Relaxed structures from a DFT study of the etch step *OH + *OH → *O + H2O(g) (H2O forming from OH and a neighbouring OH; once the site has reacted with 2 HCl) on bare monoclinic WO3(001)

They can include metastable forms and reference structures, such as a clean host or a free molecule. Learned potentials proposed many of the starting structures, and made any amorphous part.

A slab (ClHO96W32), relaxed in r2SCAN+rVV10 with the first 64 atoms held:
130
Lattice="10.4162 0 0 -0.0416 10.4161 0 0 0 30" pbc="T T F"
O 4.424 1.112 6
O 9.318 1.441 6.007
O 9.612 6.32 6
O 4.089 6.649 6.007
W 4.149 1.048 7.661
W 9.277 1.123 7.662
O 8.126 4.812 7.746
O 2.88 4.854 7.699
W 4.048 6.331 7.662
W 9.336 6.256 7.661
O 2.897 10.02 7.746
O 8.067 10.062 7.699
O 2.665 2.281 7.782
O 5.561 5.127 7.781
O 7.852 7.489 7.782
O 0.332 10.335 7.781
O 7.856 2.3 8.171
O 0.109 2.528 8.24
O 5.28 2.561 8.194
O 0.368 5.108 8.168
O 2.628 7.508 8.171
O 5.297 7.737 8.24
O 0.051 7.769 8.194
O 5.555 10.316 8.168
W 1.564 3.659 8.407
W 6.673 3.763 8.408
W 6.751 8.867 8.407
W 1.444 8.971 8.408
O 9.296 0.739 9.964
O 3.805 1.02 9.976
O 4.067 5.947 9.964
O 8.992 6.228 9.976
O 1.916 3.687 10.095
O 6.723 4.072 10.104
O 7.103 8.895 10.095
O 1.494 9.28 10.104
W 4.215 0.994 11.665
W 9.344 1.102 11.664
O 0.459 2.131 11.727
O 5.624 2.179 11.666
O 8.207 2.538 11.728
O 0.05 4.708 11.725
W 9.402 6.202 11.665
W 4.115 6.31 11.664
O 5.646 7.339 11.727
O 0.395 7.387 11.666
O 2.979 7.746 11.728
O 5.237 9.916 11.725
O 3.039 2.491 12.233
O 5.211 4.751 12.222
O 2.626 5.152 12.223
O 8.226 7.699 12.233
O -0.018 9.959 12.222
O 7.813 10.36 12.223
W 1.601 3.622 12.293
W 6.707 3.693 12.293
O 7.883 5.107 12.284
W 6.788 8.83 12.293
W 1.478 8.902 12.293
O 2.654 10.315 12.284
O 4.554 1.029 13.857
O 9.432 1.367 13.868
O 9.741 6.237 13.857
O 4.203 6.575 13.868
O 6.736 3.254 13.975
O 1.2 3.597 13.992
O 1.5 8.465 13.975
O 6.376 8.804 13.984
W 4.137 0.993 15.547
O 3.067 4.709 15.536
W 4.23 6.13 15.548
W 9.319 6.214 15.546
W 9.449 0.922 15.568
O 2.711 2.133 15.595
O 8.319 4.681 15.615
O 5.74 5.09 15.61
O 7.891 7.347 15.575
O 3.084 9.877 15.6
O 8.241 9.932 15.55
O 0.501 10.297 15.661
O 7.964 2.101 16.109
O 5.287 2.494 16.116
W 1.528 3.638 16.148
O 0.486 5.134 16.115
O 2.724 7.276 16.08
O 0.055 7.706 16.119
O 5.662 10.338 16.118
O 0.138 2.46 16.178
W 6.808 3.521 16.173
O 5.304 7.653 16.179
W 1.592 8.716 16.175
W 6.709 8.837 16.165
O 3.816 0.927 17.72
O 4.197 5.742 17.734
O 8.994 6.182 17.721
O 9.409 0.609 17.765
O 7.137 8.794 17.845
O 1.979 3.63 17.856
O 6.844 3.914 17.866
O 1.709 9.03 17.877
W 4.173 0.957 19.408
O 0.559 2.051 19.446
W 4.312 6.05 19.431
W 9.342 6.191 19.412
W 9.533 0.855 19.502
O 0.134 4.673 19.54
O 5.649 2.058 19.585
O 8.318 2.374 19.561
O 0.442 7.219 19.639
O 5.691 7.239 19.581
O 5.301 9.892 19.63
O 3.116 7.49 19.767
O 0.157 9.813 19.895
O 3.098 2.356 19.991
W 1.59 3.585 19.96
O 8.289 7.579 20.023
O 7.948 10.235 20.016
W 6.928 3.458 20.137
O 5.357 4.677 20.072
O 2.779 4.99 20.091
O 8.062 4.994 20.138
W 6.779 8.81 20.139
O 2.818 10.181 20.14
W 1.678 8.677 20.182
O 1.17 3.357 21.693
O 6.902 3.126 21.788
O 1.566 8.441 21.846
O 6.503 8.72 21.801
Cl 9.682 1.283 22.012
H 0.482 2.625 21.979

A slab (ClHO96W32), relaxed in r2SCAN+rVV10 with the first 64 atoms held:
130
Lattice="10.4162 0 0 -0.0416 10.4161 0 0 0 30" pbc="T T F"
O 4.424 1.112 6
O 9.318 1.441 6.007
O 9.612 6.32 6
O 4.089 6.649 6.007
W 4.149 1.048 7.661
W 9.277 1.123 7.662
O 8.126 4.812 7.746
O 2.88 4.854 7.699
W 4.048 6.331 7.662
W 9.336 6.256 7.661
O 2.897 10.02 7.746
O 8.067 10.062 7.699
O 2.665 2.281 7.782
O 5.561 5.127 7.781
O 7.852 7.489 7.782
O 0.332 10.335 7.781
O 7.856 2.3 8.171
O 0.109 2.528 8.24
O 5.28 2.561 8.194
O 0.368 5.108 8.168
O 2.628 7.508 8.171
O 5.297 7.737 8.24
O 0.051 7.769 8.194
O 5.555 10.316 8.168
W 1.564 3.659 8.407
W 6.673 3.763 8.408
W 6.751 8.867 8.407
W 1.444 8.971 8.408
O 9.296 0.739 9.964
O 3.805 1.02 9.976
O 4.067 5.947 9.964
O 8.992 6.228 9.976
O 1.916 3.687 10.095
O 6.723 4.072 10.104
O 7.103 8.895 10.095
O 1.494 9.28 10.104
W 4.215 0.994 11.665
W 9.344 1.102 11.664
O 0.459 2.131 11.727
O 5.624 2.179 11.666
O 8.207 2.538 11.728
O 0.05 4.708 11.725
W 9.402 6.202 11.665
W 4.115 6.31 11.664
O 5.646 7.339 11.727
O 0.395 7.387 11.666
O 2.979 7.746 11.728
O 5.237 9.916 11.725
O 3.039 2.491 12.233
O 5.211 4.751 12.222
O 2.626 5.152 12.223
O 8.226 7.699 12.233
O -0.018 9.959 12.222
O 7.813 10.36 12.223
W 1.601 3.622 12.293
W 6.707 3.693 12.293
O 7.883 5.107 12.284
W 6.788 8.83 12.293
W 1.478 8.902 12.293
O 2.654 10.315 12.284
O 4.554 1.029 13.857
O 9.432 1.367 13.868
O 9.741 6.237 13.857
O 4.203 6.575 13.868
O 6.738 3.256 13.976
O 1.198 3.598 13.991
O 1.504 8.465 13.976
O 6.378 8.806 13.984
W 4.139 0.997 15.548
O 3.067 4.705 15.532
W 4.228 6.127 15.547
W 9.32 6.219 15.546
W 9.453 0.921 15.568
O 2.708 2.13 15.593
O 8.321 4.684 15.62
O 5.74 5.092 15.612
O 7.889 7.348 15.576
O 3.09 9.877 15.606
O 8.244 9.931 15.564
O 0.506 10.299 15.656
O 7.962 2.099 16.108
O 5.287 2.498 16.113
W 1.526 3.639 16.145
O 0.486 5.136 16.117
O 2.722 7.272 16.084
O 0.056 7.711 16.116
O 5.665 10.341 16.121
O 0.134 2.462 16.175
W 6.812 3.522 16.173
O 5.297 7.654 16.174
W 1.596 8.718 16.174
W 6.703 8.834 16.169
O 3.828 0.941 17.726
O 4.195 5.735 17.736
O 9.001 6.196 17.725
O 9.419 0.618 17.769
O 1.977 3.622 17.851
O 6.853 3.913 17.866
O 7.114 8.774 17.853
O 1.709 9.038 17.875
W 4.186 0.98 19.414
W 4.265 6.006 19.44
W 9.352 6.21 19.415
W 9.476 0.807 19.516
O 0.564 2.049 19.468
O 0.134 4.684 19.549
O 5.677 2.054 19.581
O 8.34 2.385 19.565
O 0.448 7.234 19.637
O 5.667 7.221 19.649
O 3.121 7.506 19.748
O 5.297 9.894 19.66
O 0.162 9.819 19.892
O 3.122 2.376 20.002
W 1.548 3.539 19.953
O 8.291 7.589 20.035
O 7.929 10.218 19.983
W 6.948 3.47 20.137
O 5.365 4.666 20.056
O 2.769 4.99 20.072
O 8.068 5.008 20.142
O 2.819 10.203 20.139
W 1.7 8.692 20.177
W 6.73 8.759 20.152
O 1.163 3.354 21.704
O 6.912 3.136 21.788
O 1.588 8.449 21.841
O 6.508 8.724 21.823
Cl 9.67 1.261 22.006
H 0.489 2.624 21.996

A slab (ClHO96W32), relaxed in r2SCAN+rVV10 with the first 64 atoms held:
130
Lattice="10.4162 0 0 -0.0416 10.4161 0 0 0 30" pbc="T T F"
O 4.424 1.112 6
O 9.318 1.441 6.007
O 9.612 6.32 6
O 4.089 6.649 6.007
W 4.149 1.048 7.661
W 9.277 1.123 7.662
O 8.126 4.812 7.746
O 2.88 4.854 7.699
W 4.048 6.331 7.662
W 9.336 6.256 7.661
O 2.897 10.02 7.746
O 8.067 10.062 7.699
O 2.665 2.281 7.782
O 5.561 5.127 7.781
O 7.852 7.489 7.782
O 0.332 10.335 7.781
O 7.856 2.3 8.171
O 0.109 2.528 8.24
O 5.28 2.561 8.194
O 0.368 5.108 8.168
O 2.628 7.508 8.171
O 5.297 7.737 8.24
O 0.051 7.769 8.194
O 5.555 10.316 8.168
W 1.564 3.659 8.407
W 6.673 3.763 8.408
W 6.751 8.867 8.407
W 1.444 8.971 8.408
O 9.296 0.739 9.964
O 3.805 1.02 9.976
O 4.067 5.947 9.964
O 8.992 6.228 9.976
O 1.916 3.687 10.095
O 6.723 4.072 10.104
O 7.103 8.895 10.095
O 1.494 9.28 10.104
W 4.215 0.994 11.665
W 9.344 1.102 11.664
O 0.459 2.131 11.727
O 5.624 2.179 11.666
O 8.207 2.538 11.728
O 0.05 4.708 11.725
W 9.402 6.202 11.665
W 4.115 6.31 11.664
O 5.646 7.339 11.727
O 0.395 7.387 11.666
O 2.979 7.746 11.728
O 5.237 9.916 11.725
O 3.039 2.491 12.233
O 5.211 4.751 12.222
O 2.626 5.152 12.223
O 8.226 7.699 12.233
O -0.018 9.959 12.222
O 7.813 10.36 12.223
W 1.601 3.622 12.293
W 6.707 3.693 12.293
O 7.883 5.107 12.284
W 6.788 8.83 12.293
W 1.478 8.902 12.293
O 2.654 10.315 12.284
O 4.554 1.029 13.857
O 9.432 1.367 13.868
O 9.741 6.237 13.857
O 4.203 6.575 13.868
O 6.735 3.246 13.974
O 1.201 3.603 13.986
O 1.514 8.459 13.98
O 6.39 8.806 13.985
W 9.473 0.922 15.547
W 4.144 1 15.548
W 9.319 6.19 15.546
O 8.265 9.919 15.549
O 2.716 2.142 15.587
O 3.064 4.738 15.593
O 8.323 4.655 15.58
O 5.748 5.089 15.624
W 4.256 6.137 15.57
O 7.9 7.337 15.603
O 3.093 9.888 15.616
O 0.525 10.299 15.584
O 7.959 2.062 16.114
O 0.116 2.451 16.15
O 5.289 2.507 16.125
O 0.475 5.134 16.129
O 2.731 7.315 16.123
O 0.059 7.709 16.11
W 1.58 8.719 16.144
O 5.679 10.355 16.104
W 6.829 3.5 16.171
W 1.531 3.631 16.165
O 5.319 7.675 16.164
W 6.728 8.854 16.171
O 9.511 0.52 17.728
O 3.849 0.953 17.726
O 8.98 6.131 17.718
O 4.271 5.839 17.772
O 1.917 3.534 17.852
O 6.933 3.885 17.862
O 7.143 8.848 17.858
O 1.6 9.131 17.862
W 9.538 0.802 19.432
W 4.222 1.027 19.411
W 9.374 6.201 19.398
O 5.716 2.071 19.513
W 4.347 6.023 19.522
O 0.443 7.271 19.473
O 3.091 7.625 19.453
O 8.392 2.328 19.642
O 5.726 7.285 19.592
O 0.513 2 19.707
O 0.108 4.69 19.661
O 5.309 9.938 19.743
O 2.757 5.015 19.889
W 1.749 8.71 19.945
O 5.415 4.618 19.96
O 8.314 7.578 20.029
O 3.141 2.37 20.056
W 6.991 3.473 20.144
W 1.582 3.596 20.14
O 0.138 9.828 20.066
O 2.78 10.226 20.059
O 7.998 10.255 20.075
O 8.06 4.998 20.165
W 6.773 8.793 20.169
O 1.807 8.213 21.685
O 6.878 3.125 21.79
O 1.395 3.603 21.817
O 6.563 8.703 21.836
Cl 4.119 6.504 21.986
H 2.553 7.581 21.988

A slab (Cl2H2O96W32), relaxed in r2SCAN+rVV10 with the first 64 atoms held:
132
Lattice="10.4162 0 0 -0.0416 10.4161 0 0 0 30" pbc="T T F"
O 4.424 1.112 6
O 9.318 1.441 6.007
O 9.612 6.32 6
O 4.089 6.649 6.007
W 4.149 1.048 7.661
W 9.277 1.123 7.662
O 8.126 4.812 7.746
O 2.88 4.854 7.699
W 4.048 6.331 7.662
W 9.336 6.256 7.661
O 2.897 10.02 7.746
O 8.067 10.062 7.699
O 2.665 2.281 7.782
O 5.561 5.127 7.781
O 7.852 7.489 7.782
O 0.332 10.335 7.781
O 7.856 2.3 8.171
O 0.109 2.528 8.24
O 5.28 2.561 8.194
O 0.368 5.108 8.168
O 2.628 7.508 8.171
O 5.297 7.737 8.24
O 0.051 7.769 8.194
O 5.555 10.316 8.168
W 1.564 3.659 8.407
W 6.673 3.763 8.408
W 6.751 8.867 8.407
W 1.444 8.971 8.408
O 9.296 0.739 9.964
O 3.805 1.02 9.976
O 4.067 5.947 9.964
O 8.992 6.228 9.976
O 1.916 3.687 10.095
O 6.723 4.072 10.104
O 7.103 8.895 10.095
O 1.494 9.28 10.104
W 4.215 0.994 11.665
W 9.344 1.102 11.664
O 0.459 2.131 11.727
O 5.624 2.179 11.666
O 8.207 2.538 11.728
O 0.05 4.708 11.725
W 9.402 6.202 11.665
W 4.115 6.31 11.664
O 5.646 7.339 11.727
O 0.395 7.387 11.666
O 2.979 7.746 11.728
O 5.237 9.916 11.725
O 3.039 2.491 12.233
O 5.211 4.751 12.222
O 2.626 5.152 12.223
O 8.226 7.699 12.233
O -0.018 9.959 12.222
O 7.813 10.36 12.223
W 1.601 3.622 12.293
W 6.707 3.693 12.293
O 7.883 5.107 12.284
W 6.788 8.83 12.293
W 1.478 8.902 12.293
O 2.654 10.315 12.284
O 4.554 1.029 13.857
O 9.432 1.367 13.868
O 9.741 6.237 13.857
O 4.203 6.575 13.868
O 6.747 3.239 13.972
O 1.21 3.594 13.988
O 1.524 8.445 13.977
O 6.388 8.8 13.984
W 9.486 0.913 15.541
W 9.328 6.185 15.541
O 8.283 9.908 15.531
W 4.164 0.987 15.578
O 2.734 2.134 15.639
O 8.341 4.642 15.57
O 3.081 4.731 15.595
O 5.762 5.09 15.592
W 4.273 6.129 15.566
O 7.892 7.315 15.576
O 3.107 9.875 15.623
O 0.541 10.301 15.558
O 7.973 2.055 16.133
O 0.126 2.45 16.142
O 5.311 2.508 16.111
O 0.488 5.138 16.091
O 2.733 7.301 16.138
O 0.053 7.71 16.078
W 1.588 8.707 16.112
O 5.711 10.339 16.102
W 6.847 3.495 16.153
W 1.537 3.631 16.158
O 5.323 7.669 16.173
W 6.749 8.833 16.155
O 9.546 0.516 17.712
O 9.013 6.139 17.711
O 3.962 0.939 17.774
O 6.928 3.932 17.834
O 4.32 5.805 17.784
O 7.235 8.792 17.825
O 1.546 9.121 17.829
O 1.863 3.61 17.859
W 9.401 0.928 19.383
O 7.914 1.999 19.439
W 9.331 6.251 19.404
O 2.695 7.203 19.387
W 4.209 1.095 19.532
O 5.32 2.543 19.52
W 4.357 6.078 19.523
O 5.381 7.639 19.495
O 0.036 7.746 19.518
O 5.739 10.303 19.519
O 0.047 2.414 19.676
O 0.448 5.147 19.708
O 3.099 9.804 19.804
O 2.61 2.024 19.88
O 3.123 4.657 19.946
W 1.738 8.627 19.856
O 8.405 4.673 20.039
O 5.784 5.051 20.028
W 6.928 3.532 20.085
W 1.573 3.655 20.118
O 7.954 7.254 20.059
W 6.743 8.87 20.079
O 8.412 9.925 20.108
O 0.587 10.409 20.158
H 1.311 0.685 20.297
O 1.742 8.263 21.637
O 6.895 3.147 21.725
O 6.419 8.871 21.73
O 1.384 3.612 21.795
Cl 4.419 0.923 21.898
Cl 4.064 6.575 21.952
H 2.501 7.715 22.021

A slab (Cl2H2O96W32), relaxed in r2SCAN+rVV10 with the first 64 atoms held:
132
Lattice="10.4162 0 0 -0.0416 10.4161 0 0 0 30" pbc="T T F"
O 4.424 1.112 6
O 9.318 1.441 6.007
O 9.612 6.32 6
O 4.089 6.649 6.007
W 4.149 1.048 7.661
W 9.277 1.123 7.662
O 8.126 4.812 7.746
O 2.88 4.854 7.699
W 4.048 6.331 7.662
W 9.336 6.256 7.661
O 2.897 10.02 7.746
O 8.067 10.062 7.699
O 2.665 2.281 7.782
O 5.561 5.127 7.781
O 7.852 7.489 7.782
O 0.332 10.335 7.781
O 7.856 2.3 8.171
O 0.109 2.528 8.24
O 5.28 2.561 8.194
O 0.368 5.108 8.168
O 2.628 7.508 8.171
O 5.297 7.737 8.24
O 0.051 7.769 8.194
O 5.555 10.316 8.168
W 1.564 3.659 8.407
W 6.673 3.763 8.408
W 6.751 8.867 8.407
W 1.444 8.971 8.408
O 9.296 0.739 9.964
O 3.805 1.02 9.976
O 4.067 5.947 9.964
O 8.992 6.228 9.976
O 1.916 3.687 10.095
O 6.723 4.072 10.104
O 7.103 8.895 10.095
O 1.494 9.28 10.104
W 4.215 0.994 11.665
W 9.344 1.102 11.664
O 0.459 2.131 11.727
O 5.624 2.179 11.666
O 8.207 2.538 11.728
O 0.05 4.708 11.725
W 9.402 6.202 11.665
W 4.115 6.31 11.664
O 5.646 7.339 11.727
O 0.395 7.387 11.666
O 2.979 7.746 11.728
O 5.237 9.916 11.725
O 3.039 2.491 12.233
O 5.211 4.751 12.222
O 2.626 5.152 12.223
O 8.226 7.699 12.233
O -0.018 9.959 12.222
O 7.813 10.36 12.223
W 1.601 3.622 12.293
W 6.707 3.693 12.293
O 7.883 5.107 12.284
W 6.788 8.83 12.293
W 1.478 8.902 12.293
O 2.654 10.315 12.284
O 4.554 1.029 13.857
O 9.432 1.367 13.868
O 9.741 6.237 13.857
O 4.203 6.575 13.868
O 6.73 3.23 13.97
O 1.204 3.594 13.986
O 1.506 8.442 13.979
O 6.386 8.8 13.983
W 9.482 0.913 15.543
O 8.33 4.632 15.538
W 9.314 6.165 15.538
O 8.28 9.907 15.526
W 4.152 0.972 15.568
O 2.731 2.128 15.636
O 3.071 4.729 15.577
O 5.756 5.075 15.598
W 4.269 6.125 15.568
O 7.899 7.319 15.576
O 3.102 9.864 15.581
O 0.539 10.295 15.556
O 7.965 2.047 16.114
O 0.123 2.452 16.135
W 1.534 3.632 16.149
O 0.477 5.14 16.097
O 2.727 7.305 16.118
O 0.056 7.705 16.132
W 1.579 8.705 16.108
W 6.746 8.836 16.149
O 5.702 10.34 16.099
O 5.297 2.492 16.152
W 6.832 3.482 16.16
O 5.328 7.666 16.164
O 9.552 0.529 17.705
O 4.293 5.816 17.746
O 8.926 6.06 17.702
O 3.897 0.841 17.779
O 1.868 3.607 17.844
O 6.969 3.914 17.836
O 7.227 8.806 17.818
O 1.632 9.175 17.83
O 0.492 7.196 19.326
W 9.599 0.785 19.415
O 5.82 2.054 19.374
W 9.297 6.119 19.387
O 3.174 7.668 19.353
W 4.319 1.044 19.485
W 4.417 6.003 19.499
O 5.839 7.2 19.537
O 5.359 9.841 19.54
O 8.449 2.353 19.649
O 0.541 2.004 19.699
O 0.093 4.709 19.727
O 3.163 2.466 19.823
W 1.674 8.521 19.776
O 5.394 4.549 19.934
O 2.752 5.095 19.878
O 8.436 7.599 20.019
O 0.141 9.781 20.012
O 8.015 10.28 20.021
W 7.007 3.41 20.115
W 1.652 3.617 20.104
O 7.989 5.027 20.149
W 6.8 8.805 20.079
O 2.674 10.266 20.096
H 2.694 0.06 21.05
O 1.806 8.169 21.556
O 6.55 8.728 21.741
O 6.882 3.077 21.759
O 1.534 3.534 21.787
Cl 4.545 0.958 21.916
Cl 4.19 6.577 21.917
H 2.606 7.632 21.895

A slab (Cl2H2O96W32), relaxed in r2SCAN+rVV10 with the first 64 atoms held:
132
Lattice="10.4162 0 0 -0.0416 10.4161 0 0 0 30" pbc="T T F"
O 4.424 1.112 6
O 9.318 1.441 6.007
O 9.612 6.32 6
O 4.089 6.649 6.007
W 4.149 1.048 7.661
W 9.277 1.123 7.662
O 8.126 4.812 7.746
O 2.88 4.854 7.699
W 4.048 6.331 7.662
W 9.336 6.256 7.661
O 2.897 10.02 7.746
O 8.067 10.062 7.699
O 2.665 2.281 7.782
O 5.561 5.127 7.781
O 7.852 7.489 7.782
O 0.332 10.335 7.781
O 7.856 2.3 8.171
O 0.109 2.528 8.24
O 5.28 2.561 8.194
O 0.368 5.108 8.168
O 2.628 7.508 8.171
O 5.297 7.737 8.24
O 0.051 7.769 8.194
O 5.555 10.316 8.168
W 1.564 3.659 8.407
W 6.673 3.763 8.408
W 6.751 8.867 8.407
W 1.444 8.971 8.408
O 9.296 0.739 9.964
O 3.805 1.02 9.976
O 4.067 5.947 9.964
O 8.992 6.228 9.976
O 1.916 3.687 10.095
O 6.723 4.072 10.104
O 7.103 8.895 10.095
O 1.494 9.28 10.104
W 4.215 0.994 11.665
W 9.344 1.102 11.664
O 0.459 2.131 11.727
O 5.624 2.179 11.666
O 8.207 2.538 11.728
O 0.05 4.708 11.725
W 9.402 6.202 11.665
W 4.115 6.31 11.664
O 5.646 7.339 11.727
O 0.395 7.387 11.666
O 2.979 7.746 11.728
O 5.237 9.916 11.725
O 3.039 2.491 12.233
O 5.211 4.751 12.222
O 2.626 5.152 12.223
O 8.226 7.699 12.233
O -0.018 9.959 12.222
O 7.813 10.36 12.223
W 1.601 3.622 12.293
W 6.707 3.693 12.293
O 7.883 5.107 12.284
W 6.788 8.83 12.293
W 1.478 8.902 12.293
O 2.654 10.315 12.284
O 4.554 1.029 13.857
O 9.432 1.367 13.868
O 9.741 6.237 13.857
O 4.203 6.575 13.868
O 6.739 3.233 13.971
O 1.196 3.607 13.984
O 1.517 8.452 13.982
O 6.388 8.815 13.984
W 4.133 1 15.546
W 9.302 6.184 15.541
W 9.487 0.934 15.568
O 2.711 2.142 15.573
O 8.321 4.646 15.558
O 3.066 4.744 15.569
O 5.753 5.092 15.576
W 4.27 6.137 15.566
O 7.889 7.333 15.574
O 3.093 9.88 15.61
O 8.271 9.932 15.578
O 0.532 10.305 15.564
O 5.283 2.51 16.109
O 0.474 5.145 16.122
O 2.716 7.315 16.14
O 0.046 7.72 16.096
O 5.302 7.684 16.137
W 1.568 8.712 16.113
O 5.679 10.357 16.108
O 7.964 2.074 16.153
O 0.126 2.465 16.152
W 6.822 3.498 16.157
W 1.54 3.653 16.152
W 6.725 8.859 16.151
O 3.86 0.964 17.706
O 8.972 6.119 17.688
O 9.587 0.56 17.791
O 1.971 3.582 17.827
O 6.866 3.96 17.831
O 4.313 5.815 17.754
O 7.124 8.78 17.834
O 1.562 9.168 17.844
O 0.512 7.235 19.339
W 4.263 1.041 19.386
O 8.401 2.456 19.399
W 9.415 6.219 19.359
O 3.193 7.657 19.371
W 9.507 1.009 19.501
O 5.785 2.032 19.451
W 4.391 6.029 19.504
O 0.635 2.024 19.556
O 5.79 7.225 19.588
O 0.113 4.682 19.667
O 5.27 9.895 19.733
W 1.828 8.699 19.81
O 2.766 5.07 19.872
O 7.936 10.265 19.859
O 3.22 2.4 20.035
O 5.371 4.567 20.002
O 8.384 7.592 20.001
O 2.758 10.249 19.998
W 6.971 3.537 20.091
W 1.624 3.616 20.105
O 8.054 5.023 20.133
W 6.811 8.831 20.115
O 0.076 9.724 20.143
H 10.245 9.697 21.088
O 1.794 8.181 21.553
O 6.952 3.084 21.713
O 1.445 3.572 21.779
O 6.684 8.77 21.794
Cl 9.483 1.208 21.941
H 2.528 7.561 21.907
Cl 4.127 6.563 21.954

A slab (Cl2O95W32), relaxed in r2SCAN+rVV10 with the first 64 atoms held:
129
Lattice="10.4162 0 0 -0.0416 10.4161 0 0 0 30" pbc="T T F"
O 4.424 1.112 6
O 9.318 1.441 6.007
O 9.612 6.32 6
O 4.089 6.649 6.007
W 4.149 1.048 7.661
W 9.277 1.123 7.662
O 8.126 4.812 7.746
O 2.88 4.854 7.699
W 4.048 6.331 7.662
W 9.336 6.256 7.661
O 2.897 10.02 7.746
O 8.067 10.062 7.699
O 2.665 2.281 7.782
O 5.561 5.127 7.781
O 7.852 7.489 7.782
O 0.332 10.335 7.781
O 7.856 2.3 8.171
O 0.109 2.528 8.24
O 5.28 2.561 8.194
O 0.368 5.108 8.168
O 2.628 7.508 8.171
O 5.297 7.737 8.24
O 0.051 7.769 8.194
O 5.555 10.316 8.168
W 1.564 3.659 8.407
W 6.673 3.763 8.408
W 6.751 8.867 8.407
W 1.444 8.971 8.408
O 9.296 0.739 9.964
O 3.805 1.02 9.976
O 4.067 5.947 9.964
O 8.992 6.228 9.976
O 1.916 3.687 10.095
O 6.723 4.072 10.104
O 7.103 8.895 10.095
O 1.494 9.28 10.104
W 4.215 0.994 11.665
W 9.344 1.102 11.664
O 0.459 2.131 11.727
O 5.624 2.179 11.666
O 8.207 2.538 11.728
O 0.05 4.708 11.725
W 9.402 6.202 11.665
W 4.115 6.31 11.664
O 5.646 7.339 11.727
O 0.395 7.387 11.666
O 2.979 7.746 11.728
O 5.237 9.916 11.725
O 3.039 2.491 12.233
O 5.211 4.751 12.222
O 2.626 5.152 12.223
O 8.226 7.699 12.233
O -0.018 9.959 12.222
O 7.813 10.36 12.223
W 1.601 3.622 12.293
W 6.707 3.693 12.293
O 7.883 5.107 12.284
W 6.788 8.83 12.293
W 1.478 8.902 12.293
O 2.654 10.315 12.284
O 4.554 1.029 13.857
O 9.432 1.367 13.868
O 9.741 6.237 13.857
O 4.203 6.575 13.868
O 6.71 3.236 13.974
O 1.205 3.598 13.989
O 1.488 8.448 13.974
O 6.388 8.809 13.985
W 9.471 0.922 15.543
W 4.134 0.965 15.545
O 8.307 4.642 15.523
W 9.306 6.169 15.537
O 8.262 9.917 15.531
O 2.724 2.132 15.619
O 3.053 4.735 15.593
O 5.726 5.073 15.645
W 4.238 6.147 15.58
O 7.901 7.333 15.591
O 3.084 9.871 15.571
O 0.515 10.284 15.584
O 7.953 2.055 16.088
O 0.12 2.445 16.143
O 0.454 5.122 16.133
O 2.724 7.31 16.098
O 5.672 10.345 16.119
O 5.282 2.478 16.181
W 6.81 3.488 16.154
W 1.531 3.63 16.16
O 0.043 7.681 16.173
O 5.333 7.673 16.163
W 1.558 8.711 16.165
W 6.739 8.85 16.16
O 9.514 0.539 17.718
O 8.829 6 17.709
O 3.762 0.798 17.769
O 6.996 3.883 17.84
O 4.237 5.903 17.776
O 7.202 8.85 17.838
O 1.664 9.163 17.848
O 1.896 3.556 17.854
O 0.441 7.152 19.145
O 5.782 2.033 19.284
W 9.603 0.798 19.422
W 4.301 1.043 19.389
W 9.283 6.101 19.365
W 4.397 6.071 19.544
O 5.838 7.265 19.511
O 3.139 7.67 19.494
O 0.552 2.002 19.69
O 8.419 2.324 19.65
O 0.087 4.683 19.712
O 5.364 9.918 19.656
O 5.412 4.565 19.832
O 3.207 2.407 19.921
O 2.758 5.043 19.882
O 8.421 7.571 20.02
W 1.543 8.364 20.003
O 0.213 9.805 19.987
W 6.973 3.439 20.072
W 1.63 3.629 20.115
W 6.822 8.797 20.111
O 8.064 10.241 20.08
O 8.013 4.985 20.215
Cl 2.91 10.273 21.053
O 1.338 7.787 21.577
O 6.726 3.013 21.687
O 1.501 3.546 21.796
O 6.573 8.682 21.771
Cl 4.325 6.426 21.896
